CuSi15N32 (space group R-3, #148) by PBE0 → ρ 4.45 g cm⁻³, E_hull (compound itself excluded from the hull) 437 meV/atom
Pt8Sb (space group I4/mmm, #139) by DFT-r2SCAN → ρ 19.66 g cm⁻³, E_hull (compound itself excluded from the hull) 30 meV/atom, cohesion energy 5.42 eV/atom, total DOS at the Fermi energy 1.03 per eV per atom
BiCoS (space group P2_13, #198) by r2SCAN+rVV10 → ρ 9.55 g cm⁻³, E_hull (compound itself excluded from the hull) 103 meV/atom, cohesion energy 3.76 eV/atom
IrPTe (space group Pbca, #61) by DFT-r2SCAN → ρ 10.25 g cm⁻³, E_hull (compound itself excluded from the hull) 36 meV/atom, cohesion energy 4.81 eV/atom
CaRu2B2 (space group I4/mmm) by DFT-r2SCAN → ρ 5.65 g cm⁻³, E_hull (compound itself excluded from the hull) -20 meV/atom, cohesion energy 5.82 eV/atom, total DOS at the Fermi energy 0.36 per eV per atom
Mg2BN2Br (space group C2/c, #15) by r2SCAN+rVV10 → ρ 3.03 g cm⁻³, E_hull (compound itself excluded from the hull) 10 meV/atom, cohesion energy 4.79 eV/atom [measured: Mg2BN2Br (monoclinic): density 3.004 g/cm³ (powder, X-ray density)]
BaPt2In3 (space group Cmcm, #63) by DFT-r2SCAN → ρ 10.09 g cm⁻³, cohesion energy 4.13 eV/atom, total DOS at the Fermi energy 0.403 per eV per atom
Al15Ge16VO48 (space group P312) by DFT-r2SCAN → ρ 4.23 g cm⁻³, E_hull (compound itself excluded from the hull) 23 meV/atom, cohesion energy 5.65 eV/atom
ScSnH (space group P-6m2, #187) by DFT-r2SCAN → ρ 5.60 g cm⁻³, E_hull (compound itself excluded from the hull) -4 meV/atom, cohesion energy 3.82 eV/atom, total DOS at the Fermi energy 0.22 per eV per atom
CuCo4GaO8 (space group F-43m, #216) by DFT-r2SCAN → ρ 6.36 g cm⁻³, E_hull (compound itself excluded from the hull) -6 meV/atom, cohesion energy 4.87 eV/atom
SrCoOSe (space group P6_3mc, #186) by r2SCAN+rVV10 → ρ 5.09 g cm⁻³, E_hull (compound itself excluded from the hull) 37 meV/atom, cohesion energy 4.89 eV/atom
KTa2Te4 (space group C2/m, #12) by DFT-r2SCAN → ρ 7.14 g cm⁻³, E_hull (compound itself excluded from the hull) 12 meV/atom, cohesion energy 4.31 eV/atom, total DOS at the Fermi energy 0.51 per eV per atom
BaAg2CuV2O8 (space group P-1) by DFT-r2SCAN → ρ 5.62 g cm⁻³, E_hull (compound itself excluded from the hull) 13 meV/atom, cohesion energy 5.11 eV/atom
Ca3AuN (space group Pm-3m) by DFT-r2SCAN → ρ 4.96 g cm⁻³, E_hull (compound itself excluded from the hull) 34 meV/atom, cohesion energy 3.74 eV/atom, total DOS at the Fermi energy 0.49 per eV per atom
TiSn2O4 (space group P42/mbc) by r2SCAN+rVV10 → ρ 5.46 g cm⁻³, E_hull (compound itself excluded from the hull) 23 meV/atom, cohesion energy 5.55 eV/atom
HfAsS (space group Immm, #71) by r2SCAN+rVV10 → ρ 8.46 g cm⁻³, E_hull (compound itself excluded from the hull) -35 meV/atom, cohesion energy 5.65 eV/atom, total DOS at the Fermi energy 0.16 per eV per atom
zircon-type hafnium silicate by r2SCAN+rVV10 → ρ 6.99 g cm⁻³, E_hull (compound itself excluded from the hull) -50 meV/atom, cohesion energy 7.33 eV/atom [measured: density 6.976 g/cm³ (hafnon, zircon type, from X-ray cell)]
B19 WIr by DFT-r2SCAN → ρ 21.02 g cm⁻³, E_hull (compound itself excluded from the hull) -26 meV/atom, cohesion energy 7.84 eV/atom, total DOS at the Fermi energy 0.59 per eV per atom
Er2Ni2In (space group Cmmm, #65) by DFT-r2SCAN → ρ 9.62 g cm⁻³, E_hull (compound itself excluded from the hull) -36 meV/atom, total DOS at the Fermi energy 0.49 per eV per atom
L10 iron palladium by DFT-r2SCAN → ρ 9.80 g cm⁻³, E_hull (compound itself excluded from the hull) 14 meV/atom, total DOS at the Fermi energy 0.61 per eV per atom
CsAgZrTe3 (space group Cmcm, #63) by r2SCAN+rVV10 → ρ 5.95 g cm⁻³, E_hull (compound itself excluded from the hull) 29 meV/atom, cohesion energy 3.83 eV/atom
Ba2ZnTeO6 (space group Fm-3m, #225) by r2SCAN+rVV10 → ρ 7.00 g cm⁻³, E_hull (compound itself excluded from the hull) -59 meV/atom, cohesion energy 4.87 eV/atom
BaZnVF7 (space group P2_1/c, #14) by r2SCAN+rVV10 → ρ 4.97 g cm⁻³, E_hull (compound itself excluded from the hull) -2 meV/atom, cohesion energy 4.93 eV/atom
α-P4S3 (space group Pnma) by r2SCAN+rVV10 → ρ 2.13 g cm⁻³, E_hull (compound itself excluded from the hull) 4 meV/atom, cohesion energy 3.50 eV/atom [measured: density 2.03 g/cm³ (single crystal, direct density measurement)]
chalcopyrite silver gallium sulfide (space group I-42d, #122) by DFT-r2SCAN → ρ 4.66 g cm⁻³, E_hull (compound itself excluded from the hull) -71 meV/atom, cohesion energy 3.54 eV/atom [measured: density 4.7 g/cm³ (chalcopyrite, 298 K)]
TiAg20Au15 (space group Pmm2) by DFT-r2SCAN → ρ 13.70 g cm⁻³, E_hull (compound itself excluded from the hull) 46 meV/atom, cohesion energy 3.21 eV/atom, total DOS at the Fermi energy 0.29 per eV per atom
Zr2S (space group P6_3/mmc, #194) by DFT-r2SCAN → ρ 5.81 g cm⁻³, E_hull (compound itself excluded from the hull) 21 meV/atom, cohesion energy 6.01 eV/atom, total DOS at the Fermi energy 0.36 per eV per atom
ThSnN (space group P4/nmm, #129) by DFT-r2SCAN → ρ 8.69 g cm⁻³, E_hull (compound itself excluded from the hull) -98 meV/atom, cohesion energy 6.03 eV/atom, total DOS at the Fermi energy 0.24 per eV per atom
ordered YSe0.5S0.5 (space group R3m, #160) by DFT-PBEsol → ρ 5.49 g cm⁻³, E_hull (compound itself excluded from the hull) -9 meV/atom, total DOS at the Fermi energy 0.16 per eV per atom
Ac3P2S (space group Immm) by DFT-r2SCAN → ρ 7.06 g cm⁻³, E_hull (compound itself excluded from the hull) -6 meV/atom, cohesion energy 5.38 eV/atom, total DOS at the Fermi energy 0.28 per eV per atom
Y2MoO3(SeO3)3 (space group P-1, #2) by DFT-r2SCAN → ρ 4.92 g cm⁻³, E_hull (compound itself excluded from the hull) -20 meV/atom, cohesion energy 5.15 eV/atom
La8MgGa7O24 (space group P-1, #2) by DFT-PBEsol → ρ 7.06 g cm⁻³, total DOS at the Fermi energy 0.43 per eV per atom